PBEsol run on monoclinic BeNa2GeSe2S2 (C2) (remark: doubtful) finished: effective mass of electrons = 1.94 mₑ